Simulation summary

gaseous NO2⁺, singlet, cation of: nitrogen dioxide
functional: ωB97X-D3(BJ)
Hirshfeld partial charge on nitrogen: 0.54 e
Hirshfeld net atomic charge on each oxygen: 0.23 e

gaseous NH2I⁺, doublet, cation of: iodoamine
functional: ωB97X-D3(BJ)
Hirshfeld partial charge on nitrogen: -0.07 e
Hirshfeld net atomic charge on each hydrogen: 0.21 e
Hirshfeld partial charge on iodine: 0.66 e
integrated spin density on the N atom (Hirshfeld partitioning): 0.42
unpaired spin population on each hydrogen from Hirshfeld analysis: 0.02
integrated spin density on the I atom (Hirshfeld partitioning): 0.54

gaseous NH2Br, name: bromoamine
functional: ωB97X-D3(BJ)
Hirshfeld partial charge on nitrogen: -0.24 e
Hirshfeld net atomic charge on each hydrogen: 0.13 e
Hirshfeld partial charge on bromine: -0.02 e

gaseous NFCl⁺, singlet, cation of: chlorofluoronitrogen
functional: ωB97X-D3(BJ)
Hirshfeld partial charge on nitrogen: 0.27 e
Hirshfeld partial charge on fluorine: 0.19 e
Hirshfeld partial charge on chlorine: 0.54 e

gaseous PhCN⁻, doublet, anion of: benzonitrile
functional: ωB97X-D3(BJ)
Hirshfeld partial charge on nitrogen: -0.39 e
lowest Hirshfeld charge q(C) among C atoms with no bonded H neighbors: -0.12 e
max q_Hirshfeld(C not bonded to H): 0.00 e
lowest net Hirshfeld charge on any CH fragment: -0.16 e
most positive Hirshfeld fragment charge of any CH unit: -0.07 e
integrated spin density on the N atom (Hirshfeld partitioning): 0.17

gaseous NH2Cl, name: chloroamine
functional: ωB97X-D3(BJ)
Hirshfeld partial charge on nitrogen: -0.22 e
Hirshfeld net atomic charge on each hydrogen: 0.13 e
Hirshfeld partial charge on chlorine: -0.04 e

gaseous H2CN⁺, singlet, rearranged, cation of: methaniminyl radical
functional: ωB97X-D3(BJ)
Hirshfeld partial charge on nitrogen: 0.08 e

gaseous N(OH)⁻, doublet, anion of: hydroxonitrogen
functional: ωB97X-D3(BJ)
remark: more diffuse functions might bind the anion more; the ion is at best metastable
Hirshfeld partial charge on nitrogen: -0.75 e
sum of Hirshfeld atomic charges over the OH ligand: -0.25 e
integrated spin density on the N atom (Hirshfeld partitioning): 0.86
sum of Hirshfeld spin populations on O and H of the hydroxo ligand: 0.14